Within HSE06 hybrid DFT, a defect pair of gallium at the silicon position and the potassium interstitial in alpha-quartz SiO₂ (space group P3₂21) (charge +1, spin 1/2, about C1 symmetry, nucleus: Si with 4 O at 1.59 to 1.63 Å, 3.89 Å from the atom with the most spin) (remark: HSE06, which gave the structure, may spread the hole too far; the isotropic part lacks core polarization) is found to have an isotropic hyperfine constant a(²⁹Si) of 1.76 MHz and an anisotropic part b of the silicon-29 hyperfine interaction (where A∥ = a + 2b) of -0.49 MHz.